| Compound | System | Functional | Remark | Result |
|---|---|---|---|---|
| amorphous gallium zinc oxide with an atomic Ga:Zn ratio of 2:1 | Ga atom (bonded to 4 O; 3.62 Å from the defect) at an O vacancy (charge +2; the missing O was bonded to 2 Ga and 1 Zn; nearest metals Zn at 1.7 Å, Ga at 2.2 Å, Ga at 2.6 Å, Ga at 3.1 Å and Zn at 3.1 Å) | r2SCAN meta-GGA | not checked against measurements; a learned potential made the glass; includes a lasting rearrangement of the glass; without the cell's charged background, about 0.2 eV higher per unit of positive charge; with the core hole its sign may differ | initial-state Ga 1s core-level binding energy shift relative to the Ga average in the defect-free film -0.16 eV; change in the atom's initial-state Ga 1s binding energy on introducing the defect -0.06 eV |
| amorphous gallium zinc oxide with an atomic Ga:Zn ratio of 1:2 | Ga atom (bonded to 4 O; 2.87 Å from the defect) at an O vacancy (charge 0; the missing O was bonded to 2 Ga and 1 Zn; nearest metals Zn at 1.5 Å, Ga at 1.9 Å, Ga at 2.4 Å, Ga at 2.9 Å and Zn at 3.2 Å) | r2SCAN meta-GGA | not checked against measurements; a learned potential made the glass; includes a lasting rearrangement of the glass; with the core hole its sign may differ | initial-state Ga 1s core-level binding energy shift relative to the Ga average in the defect-free film -0.31 eV; change in the atom's initial-state Ga 1s binding energy on introducing the defect -0.07 eV |
| amorphous gallium zinc oxide with an atomic Ga:Zn ratio of 5:1 | Ga atom (bonded to 4 O; 3.07 Å from the defect) at interstitial H (charge +1; as a hydroxyl; nearest metals Ga at 2.3 Å, Ga at 2.4 Å, Ga at 2.6 Å, Zn at 2.6 Å and Ga at 3.1 Å) | r2SCAN meta-GGA | not checked against measurements; a learned potential made the glass; without the cell's charged background, about 0.2 eV higher per unit of positive charge; with the core hole its sign may differ | initial-state Ga 1s core-level binding energy shift relative to the Ga average in the defect-free film 0.20 eV; change in the atom's initial-state Ga 1s binding energy on introducing the defect 0.12 eV |
| InGaZnO4 quenched into the amorphous state at 270 K ps⁻¹ | Ga atom (bonded to 4 O; 2.97 Å from the defect) at interstitial H (charge +1; as a hydroxyl; nearest metals Zn at 2.3 Å, Zn at 2.5 Å, Ga at 2.7 Å, Ga at 3.0 Å and In at 3.0 Å) | r2SCAN meta-GGA | not checked against measurements; a learned potential made the glass; without the cell's charged background, about 0.2 eV higher per unit of positive charge; with the core hole its sign may differ | initial-state Ga 1s core-level binding energy shift relative to the Ga average in the defect-free film 0.02 eV; change in the atom's initial-state Ga 1s binding energy on introducing the defect 0.16 eV |
| amorphous InGaZnO_x (In/Ga/Zn molar ratio 2/1/1) | Ga atom (with a share of the trapped electrons; neighbours O at 1.85, 1.85 and 1.99 Å; nearest metal Ga at 2.41 Å; 1.76 Å from the defect) at an O vacancy with one H 2.2 Å away (charge -1; as H on metal; the missing O was bonded to 1 In and 2 Ga; the metals nearest to the vacant site are Ga at 1.0 Å, Ga at 1.8 Å, In at 2.7 Å, In at 3.0 Å and Zn at 3.4 Å) | r2SCAN meta-GGA | not checked against measurements; a learned potential made the glass; metals trap two of the electrons, and in HSE06 such forms are almost never as stable as charge +1; without the cell's charged background, about 0.2 eV higher per unit of positive charge; with the core hole its sign may differ | initial-state Ga 1s core-level binding energy shift relative to the Ga average in the defect-free film -0.12 eV; change in the atom's initial-state Ga 1s binding energy on introducing the defect 0.09 eV |
| amorphous InGaZnO_x (In/Ga/Zn molar ratio 3/2/1) | Ga atom (bonded to 4 O; 3.08 Å from the defect) at interstitial H (charge +1; as a hydroxyl; nearest metals Ga at 2.4 Å, Zn at 2.5 Å, Ga at 2.8 Å, Zn at 2.9 Å and Ga at 3.1 Å) | r2SCAN meta-GGA | not checked against measurements; a learned potential made the glass; without the cell's charged background, about 0.2 eV higher per unit of positive charge; with the core hole its sign may differ | initial-state Ga 1s core-level binding energy shift relative to the Ga average in the defect-free film 0.22 eV; change in the atom's initial-state Ga 1s binding energy on introducing the defect 0.07 eV |
| amorphous In-Ga oxide (In:Ga = 1:2) | Ga atom (neighbours O at 1.87, 1.88, 1.92, 1.96 and 2.13 Å; nearest metal In at 3.08 Å), defect-free, quenched sample 3 | r2SCAN meta-GGA | not checked against measurements; a learned potential made the glass | initial-state Ga 1s core-level binding energy shift relative to the Ga average in the defect-free film -0.43 eV |
| amorphous InGaZnO_x (In/Ga/Zn molar ratio 1/4/1) | Ga atom (neighbours O at 1.84, 1.86 and 1.95 Å; H at 1.56 Å; nearest metal Zn at 2.81 Å; 1.56 Å from the defect) at an O vacancy holding two H (charge 0; as two H on metals; the missing O was bonded to 1 In, 1 Ga and 1 Zn; nearest metals Ga at 1.7 Å, Zn at 2.1 Å, In at 2.3 Å, Ga at 3.3 Å and Ga at 3.7 Å) | r2SCAN meta-GGA | not checked against measurements; a learned potential made the glass; with the core hole its sign may differ | initial-state Ga 1s core-level binding energy shift relative to the Ga average in the defect-free film 0.30 eV; change in the atom's initial-state Ga 1s binding energy on introducing the defect 0.24 eV |
| amorphous In-Ga-Zn oxide (In:Ga:Zn = 2:1:3) | Ga atom (bonded to 4 O; 2.76 Å from the defect) at interstitial H (charge +1; as a hydroxyl; nearest metals Zn at 2.6 Å, Ga at 2.8 Å, In at 2.8 Å, In at 2.8 Å and Ga at 2.9 Å) | r2SCAN meta-GGA | not checked against measurements; a learned potential made the glass; includes a lasting rearrangement of the glass; without the cell's charged background, about 0.2 eV higher per unit of positive charge; with the core hole its sign may differ | initial-state Ga 1s core-level binding energy shift relative to the Ga average in the defect-free film -0.43 eV; change in the atom's initial-state Ga 1s binding energy on introducing the defect -0.12 eV |
| amorphous indium gallium oxide with an atomic In:Ga ratio of 1:1 | Ga atom (with a share of the trapped electrons; neighbours O at 1.90, 1.92 and 1.94 Å; nearest metal In at 2.65 Å; 1.74 Å from the defect) at an O vacancy with one H 3.2 Å away (charge -1; as H on metal; the missing O was bonded to 1 In and 2 Ga; the metals nearest to the vacant site are In at 1.7 Å, Ga at 1.7 Å, Ga at 2.2 Å, Ga at 2.6 Å and Ga at 3.5 Å) | r2SCAN meta-GGA | not checked against measurements; a learned potential made the glass; metals trap two of the electrons, and in HSE06 such forms are almost never as stable as charge +1; includes a lasting rearrangement of the glass; without the cell's charged background, about 0.2 eV higher per unit of positive charge; with the core hole its sign may differ | initial-state Ga 1s core-level binding energy shift relative to the Ga average in the defect-free film 0.01 eV; change in the atom's initial-state Ga 1s binding energy on introducing the defect 0.19 eV |
| amorphous InGaZnO_x (In/Ga/Zn molar ratio 1/3/2) | Ga atom (bonded to 4 O; 2.40 Å from the defect) at interstitial H (charge +1; as a hydroxyl; nearest metals Ga at 2.3 Å, Ga at 2.4 Å, Zn at 2.5 Å, Zn at 2.9 Å and Ga at 3.1 Å) | r2SCAN meta-GGA | not checked against measurements; a learned potential made the glass; includes a lasting rearrangement of the glass; without the cell's charged background, about 0.2 eV higher per unit of positive charge; with the core hole its sign may differ | initial-state Ga 1s core-level binding energy shift relative to the Ga average in the defect-free film 0.08 eV; change in the atom's initial-state Ga 1s binding energy on introducing the defect 0.10 eV |
| amorphous In-Ga-Zn oxide (In:Ga:Zn = 1:1:2) | Ga atom (neighbours O at 1.87, 1.89, 1.91 and 2.17 Å; H at 1.69 Å; nearest metal Zn at 2.93 Å; 1.69 Å from the defect) at an O vacancy with one H 2.4 Å away (charge -1; as H on metal; the missing O was bonded to 1 In, 1 Ga and 2 Zn; the metals nearest to the vacant site are Zn at 1.5 Å, Zn at 1.6 Å, In at 2.0 Å, Ga at 3.0 Å and Ga at 3.6 Å) | r2SCAN meta-GGA | not checked against measurements; a learned potential made the glass; it may ionize in a larger cell; metals trap two of the electrons, and in HSE06 such forms are almost never as stable as charge +1; includes a lasting rearrangement of the glass; without the cell's charged background, about 0.2 eV higher per unit of positive charge; with the core hole its sign may differ | initial-state Ga 1s core-level binding energy shift relative to the Ga average in the defect-free film -0.01 eV; change in the atom's initial-state Ga 1s binding energy on introducing the defect 0.09 eV |